r2SCAN on r2SCAN+rVV10 geometries predicts that a surface As atom (bonded to 3 Ga, and to Ti of the adsorbate; 0.2 Å below the adsorbate-free surface's top heavy atom) beside the adsorbed product of the step Ti(NMe2)4 → Ti(NMe2)3* + NMe2* on clean GaAs(110) surface (surface concentration Γ = 0.74 nm⁻²) (remark: the product may have lower forms) has a Bader charge of As (ground state) of -0.88 e and a Bader charge of As (with the core hole, counting its charge) of -0.88 e.

DFT (r2SCAN) predicts that titanium incorporated on the aluminum sublattice (Ti_Al) in zinc-blende aluminum arsenide [F-43m, #216] (charge +1, atom: As with 1 Ti at 2.47 Å and 3 Al at 2.49 to 2.50 Å, 2.5 Å from the defect) has a Bader charge of As (ground state) of -1.74 e and a change in the Bader charge of As (from the perfect crystal) of 0.25 e.